Compound & Case & Theory & Remark & log10 of the uptake rate ratio of Ru(0001) to SiO$_2$ at 250 °C & log10 of the uptake rate ratio of Ru(0001) to SiO$_2$ at 400 °C & log10 of the uptake rate ratio of Ru(0001) to SiO$_2$ at 550 °C \\
\hline
clean Ru(0001) compared with amorphous SiO$_2$ with an OH density of 4.1 nm⁻² & initial uptake of MoCl5 after the inhibitor aniline (100 Pa; a full layer wherever it stays), precursor partial pressure 10 Pa & transition-state theory on rev-vdW-DF2//r2SCAN+rVV10 (no better than guessing on published processes) & this method missed its lab check on sticking probabilities; first steps on ideal surfaces, not a film's selectivity; one patch of a glass that a learned potential made; the slab has a lower form; this approach missed its lab check on selectivity; uptake on Ru(0001) may be too high; uptake on SiO2 may be too low & 2.0 & 2.5 & 2.8 \\